Simulation summary

With r²SCAN, we obtain for Ba2CdSe3 (Pnma, #62) a net magnetic moment of 0.0 μB per atom.

With r²SCAN, we obtain for GaIrNb6 (Pm-3, #200) a net magnetic moment of 0.0 μB per atom.

Calculations on akimotoite (MgO3Si) (R-3, #148) with HSE06 yield a net magnetic moment of 0.0 μB per atom.

Calculations on La3Tl (Pm-3m, #221) with r²SCAN (remark: the magnetic order is undecided) yield a net magnetic moment of 0.3 μB per atom.